| crystal | symmetry | method | volume per atom [Å³ per atom] |
|---|---|---|---|
| Ag₇Au₂Sn₃ | Amm2, no. 38 | PET-MAD-S 1.6 (machine-learned potential) | 20 |